[DFT-PBEsol] PdPtTa4S4Se8, two-dimensional crystal (remark: doubtful: it includes the strain energy of another functional's geometry): energy of mixing from PdTa2S2Se4 and PtTa2S2Se4 as such sheets = -0.485 meV/atom